DFT results

When a C atom (bonded to 3 H and Al; C-Al 1.94 Å) of intact adsorbed AlMe2Cl on α-cristobalite SiO2(101) with 4.9 single silanols per nm² (coverage 0.61 per nm²) is calculated with HSE06 ΔSCF on r2SCAN+rVV10 geometries (remark: its lab check passed, but had no case like this), the core-level C 1s binding energy (from the vacuum level of the adsorbate-free surface, calibrated to one measured line) is 288.80 eV.